Task: estimate the EAM (force field) result for AgPdZrMg in No. 216 (remark: without LO-TO splitting).
Answer: maximum zone-center phonon frequency (no LO-TO splitting) 288 cm^-1

Q: What does r2SCAN give for Sc6ZnGeN8 in P-42m (remark: without LO-TO splitting)?
A: The maximum zone-center phonon frequency (no LO-TO splitting) is 702 cm^-1.

Task: estimate the rVV10 result for HfVSe2Te2 in P-6m2 (remark: without LO-TO splitting).
Answer: maximum zone-center phonon frequency (no LO-TO splitting) 272 cm^-1

Q: What does PBEsol give for Hf2GeN in No. 194 (remark: without LO-TO splitting)?
A: The maximum zone-center phonon frequency (no LO-TO splitting) is 546 cm^-1.

Task: estimate the PET-MAD-S 1.6 (machine-learned potential) result for SnPbCdSe3 in No. 156 (remark: without LO-TO splitting).
Answer: maximum zone-center phonon frequency (no LO-TO splitting) 159 cm^-1

Task: estimate the r2SCAN result for Cu3Fe3Sb2As in No. 174 (remark: not the ground state; without LO-TO splitting).
Answer: maximum zone-center phonon frequency (no LO-TO splitting) 237 cm^-1

Task: estimate the r2SCAN result for CdB2SiO6 in No. 148 (remark: without LO-TO splitting).
Answer: maximum zone-center phonon frequency (no LO-TO splitting) 1263 cm^-1

Q: What does SevenNet-0 (machine-learned potential) give for CoRuVSi3 in No. 160 (-2% biaxial strain in the (0001) plane) (remark: without LO-TO splitting)?
A: The maximum zone-center phonon frequency (no LO-TO splitting) is 315 cm^-1.